GGA-PBEsol predicts that the Mg5ZnO6 (110) surface (P-4m2, no. 115) (film thickness 7.9 Å) has a surface energy of 1.03 J/m².
PET-OMat-S+D3(BJ) (machine-learned potential) gives the GaBP2 (11-20) surface (P3m1, no. 156) (film thickness 5.2 Å) a surface energy of 0.91 J/m².
GGA-PBEsol gives the Zr2PtGa2 (100) surface (P4/mbm, no. 127) (film thickness 9.7 Å) a surface energy of 2.07 J/m².
optPBE-vdW predicts that the (110) surface of MnGe4Se5 (I4) (12.3 Å film) (remark: doubtful: it includes the strain energy of another functional's geometry) has a surface energy of 0.36 J/m².